When TiZn7 [Fm-3m, #225] is calculated with PET-OMAD-S (machine-learned potential), the lowest optical phonon at the zone centre (negative if imaginary) is 43.78 cm⁻¹.